GGA-PBEsol predicts that a neutral La vacancy defect (v$_{\mathrm{La}}$) in La$_{3}$Pd$_{2}$Ag (R$\bar{3}$c) (24-atom cell, from the pure elements) has a formation energy of 2.53 eV.
DFT-LDA gives a neutral Ni vacancy defect (v$_{\mathrm{Ni}}$) (site 1 of 4) in Ca$_{3}$Ni$_{8}$In (R3m) (36-atom cell, from the pure elements) (remark: doubtful: it includes the strain energy of another functional's geometry) a formation energy of 1.43 eV.
HSE gives a neutral O vacancy defect (Va$_{\mathrm{O}}$) (site 6 of 6) in Gd$_{5}$V$_{2}$O$_{12}$ (C2) (38-atom cell, from the pure elements) (remark: doubtful: it includes the strain energy of another functional's geometry) a formation energy of 2.93 eV.
PET-OMat-S (machine-learned potential) gives a neutral Ag vacancy in Ag2Sn3Se8 (C2/m) (26-atom cell, from the pure elements) a formation energy of 0.93 eV.